Formula & Symmetry & Theory & net spin moment [Bohr magnetons per atom] \\
\hline
orthorhombic CrO$_{5}$Sc$_{2}$ & No. 36 & DFT (r2SCAN) & 0.25 \\
hexagonal NbReS$_{4}$ & No. 187 & DFT (r2SCAN) & 0.08 \\